First-principles data

Task: estimate the DFT (LDA) result for charge-compensated Al/Ge co-doped polar orthorhombic HfO₂ (Pca2_1) with Al on 12.5% and Ge on 6.25% of cation sites and vacancies on 3.12% of O sites (no applied stress, random alloy modelled by one Hf₂₆Al₄Ge₂O₆₂ SQS, single-domain, axis convention: 1 the longest axis, 3 parallel to P on the fluorite-referenced branch) (remark: not checked against measurements; the polar phase is strongly distorted).
Answer: elastic constant C11 301 GPa, elastic constant C22 383 GPa, elastic constant C33 390 GPa, elastic constant C23 146 GPa, elastic constant C13 114 GPa and elastic constant C12 137 GPa

Q: What does DFT (PBEsol) give for polar orthorhombic ZrO₂ (space group Pca2_1) with 3.12% of the cations replaced by Al and 1.56% of the anions replaced by F (no applied stress, random alloy modelled by one Zr₃₁AlO₆₃F SQS, single-domain, axis convention: 1 the longest axis, 3 parallel to P on the fluorite-referenced branch) (remark: not checked against measurements)?
A: The elastic constant C11 is 342 GPa, the elastic constant C22 is 369 GPa, the elastic constant C33 is 363 GPa, the elastic constant C23 is 125 GPa, the elastic constant C13 is 104 GPa and the elastic constant C12 is 135 GPa.

Q: What does DFT (LDA) give for wurtzite GaN with Sc on 20.8% of the cation sites (stress-free, one quasi-random Ga38Sc10N48 cell, single domain) (remark: not checked against measurements)?
A: The elastic constant C11 is 311 GPa, the elastic constant C12 is 144 GPa, the elastic constant C13 is 122 GPa, the elastic constant C33 is 294 GPa and the elastic constant C44 is 80 GPa.

Q: What does DFT (PBEsol) give for Ca-doped wurtzite Zn₀.₆₇Mg₀.₃₃O with Ca on 4.17% of cation sites (fully relaxed, single Zn₃₀Mg₁₆Ca₂O₄₈ SQS, single domain) (remark: not checked against measurements)?
A: The elastic constant C11 is 191 GPa, the elastic constant C12 is 113 GPa, the elastic constant C13 is 101 GPa, the elastic constant C33 is 173 GPa and the elastic constant C44 is 40 GPa.